First-principles data

polar orthorhombic (Pca21) ZrO2 with Y on 6.25% of the cation sites and Ta on 6.25% of the cation sites, (001) thin film, in-plane biaxial strain 0%, one Zr28Y2Ta2O64 quasirandom supercell, homogeneous ferroelectric switching with the path passing through the tetragonal polymorph
functional: PBEsol
remark: not checked against measurements; probably an upper bound
ferroelectric switching barrier: 38.9 meV per formula unit

polar orthorhombic (Pca21) ZrO2 with Ga on 3.12% of the cation sites and Nb on 3.12% of the cation sites, no applied stress, Zr30GaNbO64 quasirandom supercell (one configuration), homogeneous reversal via polar-spacer layer interchange
functional: r²SCAN+rVV10
remark: not checked against measurements; the band's highest image may be no saddle; another path to the same state is lower
ferroelectric switching barrier: 86.7 meV per formula unit

wurtzite GaN doped with 16.7% B on the cation sites, (0001)-oriented film at +2% epitaxial strain, biaxial, one Ga40B8N48 special quasirandom structure, uniform switching through the hexagonal layered (h-BN-type) phase
functional: PBEsol
remark: not checked against measurements
ferroelectric switching barrier: 377.9 meV per formula unit
end-point energy difference of the switching path (final minus initial) at fixed dopant arrangement: 2.3 meV per formula unit

polar orthorhombic ZrO2 (space group 29) with a cation-site Si fraction of 6.25%, uniform cation-plane-crossing switching path through Pbcm (oxygen crosses), (111) film, ε_biax = -2%, one quasirandom Zr30Si2O64 cell
functional: r²SCAN+rVV10
remark: not checked against measurements; the polar phase is strongly distorted
ferroelectric switching barrier: 128.3 meV per formula unit
end-point energy difference of the switching path (final minus initial) at fixed dopant arrangement: -17.8 meV per formula unit
Ps along c (ΔP/2): 82.6 μC/cm²
Ps along the film normal: 49.6 μC/cm²

polar orthorhombic (Pca21) Hf0.5Zr0.5O2 with Sb on 6.25% of the cation sites and compensating vacancies on 1.56% of the O sites, fully relaxed, one Hf15Zr15Sb2O63 SQS, uniform switching through the tetragonal P4_2/nmc structure
functional: PBEsol
remark: not checked against measurements; the tetragonal structure is distorted
ferroelectric switching barrier: 52.3 meV per formula unit
end-point energy difference of the switching path (final minus initial) at fixed dopant arrangement: 34.5 meV per formula unit
Ps along c (ΔP/2): 46.8 μC/cm²

wurtzite AlN, (0001) film at -2% biaxial strain, lowest unconstrained path found for polarization reversal in 48 formula units
functional: LDA
remark: not checked against measurements
ferroelectric switching barrier: 108.2 meV per formula unit

wz-GaN:Zn,Zr with 25% Zn and 25% Zr as percentages of all cation sites, zero external stress, single Ga24Zn12Zr12N48 SQS cell, concerted ferroelectric switching via layered hexagonal geometry
functional: LDA
remark: not checked against measurements
ferroelectric switching barrier: 181.5 meV per formula unit
end-point energy difference of the switching path (final minus initial) at fixed dopant arrangement: -2.7 meV per formula unit
Ps along c (ΔP/2): 112.3 μC/cm²

wurtzite AlN with Ca on 8.33% of the cation sites and Hf on 8.33% of the cation sites, stress-free, one quasi-random Al40Ca4Hf4N48 cell, lowest unconstrained path found for polarization reversal in 48 formula units
functional: r²SCAN+rVV10
remark: not checked against measurements
ferroelectric switching barrier: 72.8 meV per formula unit

wurtzite GaN with Gd on 16.7% of the cation sites, stress-free, one quasi-random Ga40Gd8N48 cell, uniform polarization reversal through the layered hexagonal structure
functional: HSE06 on r²SCAN+rVV10 geometries
remark: not checked against measurements
ferroelectric switching barrier: 377.6 meV per formula unit

wz-AlN:Ca,Ge with 8.33% Ca and 8.33% Ge as percentages of all cation sites, zero external stress, single Al40Ca4Ge4N48 SQS cell, concerted ferroelectric switching via layered hexagonal geometry
functional: PBEsol
remark: not checked against measurements
ferroelectric switching barrier: 212.3 meV per formula unit
end-point energy difference of the switching path (final minus initial) at fixed dopant arrangement: 3.7 meV per formula unit
Ps along c (ΔP/2): 130.7 μC/cm²

polar orthorhombic (Pca21) HfO2 with Y on 6.25% of the cation sites, Sc on 6.25% of the cation sites and compensating vacancies on 3.12% of the O sites, stress-free, one quasi-random Hf28Y2Sc2O62 cell, lowest unconstrained path found for polarization reversal in 32 formula units
functional: PBEsol
remark: not checked against measurements
ferroelectric switching barrier: 32.9 meV per formula unit

polar orthorhombic (Pca21) ZrO2 with Mn on 3.12% of the cation sites and compensating vacancies on 1.56% of the O sites, stress-free, single Zr31MnO63 special quasirandom structure, collective polarization reversal through the Pbcm intermediate with oxygen crossing the cation planes
functional: HSE06 on r²SCAN+rVV10 geometries
remark: not checked against measurements
ferroelectric switching barrier: 157.7 meV per formula unit

wurtzite-type Al0.67Sc0.33N substituted with calcium on 12.5% of the cation sites and compensating nitrogen vacancies on 4.17% of the nitrogen sites, zero external stress, single Al26Sc16Ca6N46 SQS cell, concerted ferroelectric switching via layered hexagonal geometry
functional: r²SCAN+rVV10
remark: not checked against measurements
ferroelectric switching barrier: 45.3 meV per formula unit
end-point energy difference of the switching path (final minus initial) at fixed dopant arrangement: 12.7 meV per formula unit
Ps along c (ΔP/2): 75.2 μC/cm²

wz-AlN:Ca,Si with 8.33% Ca and 8.33% Si as percentages of all cation sites, (0001)-oriented film at 0% epitaxial strain, biaxial, one Al40Ca4Si4N48 special quasirandom structure, uniform switching through the hexagonal layered (h-BN-type) phase
functional: r²SCAN+rVV10
remark: not checked against measurements
ferroelectric switching barrier: 467.1 meV per formula unit
end-point energy difference of the switching path (final minus initial) at fixed dopant arrangement: 1.9 meV per formula unit
Ps along c (ΔP/2): 132.8 μC/cm²

polar orthorhombic (Pca21) Hf0.5Zr0.5O2 with Ti on 6.25% of the cation sites, stress-free, one quasi-random Hf15Zr15Ti2O64 cell, uniform polarization reversal with the polar and spacer layers swapping roles
functional: r²SCAN+rVV10
remark: not checked against measurements; another path to the same state is lower
ferroelectric switching barrier: 74.8 meV per formula unit

wz-GaN:Sr,Sn with 25% Sr and 25% Sn as percentages of all cation sites, stress-free, one Ga24Sr12Sn12N48 SQS, most favourable unconstrained ferroelectric reversal path identified in a cell of 48 f.u.
functional: r²SCAN
remark: not checked against measurements; a structure has almost no gap, so the k-mesh may be too coarse
ferroelectric switching barrier: 37.3 meV per formula unit

polar orthorhombic (Pca21) ZrO2 with Ba on 9.38% of the cation sites and compensating vacancies on 4.69% of the O sites, stress-free, single Zr29Ba3O61 special quasirandom structure, collective polarization reversal through the Pbcm intermediate with oxygen crossing the cation planes
functional: PBEsol
remark: not checked against measurements; the polar phase is strongly distorted; includes an atom's hop to another site
ferroelectric switching barrier: 97.9 meV per formula unit
end-point energy difference of the switching path (final minus initial) at fixed dopant arrangement: -14.6 meV per formula unit
Ps along c (ΔP/2): 67.8 μC/cm²

wurtzite AlN doped with 33.3% Er on the cation sites, zero external stress, single Al32Er16N48 SQS cell, concerted ferroelectric switching via layered hexagonal geometry
functional: r²SCAN
remark: not checked against measurements
ferroelectric switching barrier: 209.9 meV per formula unit
end-point energy difference of the switching path (final minus initial) at fixed dopant arrangement: 2.0 meV per formula unit
Ps along c (ΔP/2): 107.7 μC/cm²

polar orthorhombic (Pca21) Hf0.5Zr0.5O2 with Si on 6.25% of the cation sites, stress-free, one quasi-random Hf15Zr15Si2O64 cell, uniform polarization reversal with the polar and spacer layers swapping roles
functional: HSE06 on r²SCAN+rVV10 geometries
remark: not checked against measurements; may be too low, as this method's own top may lie elsewhere; another path to the same state is lower
ferroelectric switching barrier: 12.2 meV per formula unit

wurtzite AlN doped with 16.7% Gd on the cation sites, (0001) film, biaxial strain ε = -2%, one Al40Gd8N48 quasirandom cell, lowest-lying unconstrained +P to −P path found, 48 f.u.
functional: r²SCAN
remark: not checked against measurements
ferroelectric switching barrier: 68.9 meV per formula unit

polar orthorhombic (Pca21) Hf0.5Zr0.5O2 with In on 6.25% of the cation sites and Ta on 6.25% of the cation sites, stress-free, one quasi-random Hf14Zr14In2Ta2O64 cell, uniform polarization reversal through the tetragonal structure
functional: r²SCAN
remark: not checked against measurements
ferroelectric switching barrier: 57.8 meV per formula unit
end-point energy difference of the switching path (final minus initial) at fixed dopant arrangement: -1.8 meV per formula unit
Ps along c (ΔP/2): 51.4 μC/cm²

wurtzite GaN with Zr on 12.5% of the cation sites and compensating vacancies on 4.17% of the cation sites, stress-free, one quasi-random Ga40Zr6N48 cell, uniform polarization reversal through the layered hexagonal structure
functional: LDA
remark: not checked against measurements
ferroelectric switching barrier: 304.3 meV per formula unit
end-point energy difference of the switching path (final minus initial) at fixed dopant arrangement: 3.4 meV per formula unit
Ps along c (ΔP/2): 122.4 μC/cm²

polar Pca2₁ ZrO2 with cation-site Ga and anion-site F fractions of 12.5% and 6.25% respectively, fully relaxed, one Zr28Ga4O60F4 SQS, uniform switching through the tetragonal P4_2/nmc structure
functional: LDA
remark: not checked against measurements
ferroelectric switching barrier: 39.9 meV per formula unit
end-point energy difference of the switching path (final minus initial) at fixed dopant arrangement: 39.2 meV per formula unit
Ps along c (ΔP/2): 40.3 μC/cm²

polar orthorhombic (Pca21) HfO2 with Mg on 3.12% of the cation sites and compensating vacancies on 1.56% of the O sites, (111) film, biaxial strain ε = 0%, one Hf31MgO63 quasirandom cell, lowest-lying unconstrained +P to −P path found, 32 f.u.
functional: r²SCAN
remark: not checked against measurements
ferroelectric switching barrier: 40.0 meV per formula unit

polar orthorhombic (Pca21) ZrO2 with Ge on 9.38% of the cation sites, stress-free, one quasi-random Zr29Ge3O64 cell, uniform polarization reversal with the polar and spacer layers swapping roles
functional: r²SCAN+rVV10
remark: not checked against measurements; the polar phase is strongly distorted; the path passes a structure below both polar states
ferroelectric switching barrier: 3.7 meV per formula unit

wurtzite Ga0.75Sc0.25N doped with 8.33% Lu on the cation sites, zero external stress, single Ga32Sc12Lu4N48 SQS cell, concerted ferroelectric switching via layered hexagonal geometry
functional: PBEsol
remark: not checked against measurements
ferroelectric switching barrier: 194.5 meV per formula unit
end-point energy difference of the switching path (final minus initial) at fixed dopant arrangement: 6.5 meV per formula unit
Ps along c (ΔP/2): 114.7 μC/cm²

wurtzite AlN doped with 41.7% Y on the cation sites, zero external stress, single Al28Y20N48 SQS cell, concerted ferroelectric switching via layered hexagonal geometry
functional: r²SCAN
remark: not checked against measurements
ferroelectric switching barrier: 163.7 meV per formula unit
end-point energy difference of the switching path (final minus initial) at fixed dopant arrangement: -8.3 meV per formula unit

wz-GaN:Sr,Zr with 8.33% Sr and 8.33% Zr as percentages of all cation sites, stress-free, one Ga40Sr4Zr4N48 SQS, most favourable unconstrained ferroelectric reversal path identified in a cell of 48 f.u.
functional: r²SCAN
remark: not checked against measurements
ferroelectric switching barrier: 88.3 meV per formula unit

wurtzite AlN doped with 8.33% Lu on the cation sites, (0001)-oriented film at 0% epitaxial strain, biaxial, one Al44Lu4N48 special quasirandom structure, uniform switching through the hexagonal layered (h-BN-type) phase
functional: HSE06 on r²SCAN+rVV10 geometries
remark: not checked against measurements
ferroelectric switching barrier: 403.1 meV per formula unit

wurtzite AlN doped with 16.7% In on the cation sites, (0001) film, biaxial strain ε = +3%, one Al40In8N48 quasirandom cell, lowest-lying unconstrained +P to −P path found, 48 f.u.
functional: PBEsol
remark: not checked against measurements
ferroelectric switching barrier: 77.0 meV per formula unit

wz-AlN:Ca,Zr with 12.5% Ca and 12.5% Zr as percentages of all cation sites, stress-free, one Al36Ca6Zr6N48 SQS, most favourable unconstrained ferroelectric reversal path identified in a cell of 48 f.u.
functional: HSE06 on r²SCAN+rVV10 geometries
remark: not checked against measurements
ferroelectric switching barrier: 50.4 meV per formula unit

polar orthorhombic HfO2 (space group 29) with a cation-site Ti fraction of 6.25%, (111) thin film, in-plane biaxial strain +2%, one Hf30Ti2O64 quasirandom supercell, homogeneous ferroelectric switching with the path passing through the tetragonal polymorph
functional: HSE06 on r²SCAN+rVV10 geometries
remark: not checked against measurements; the tetragonal structure is distorted
ferroelectric switching barrier: 62.1 meV per formula unit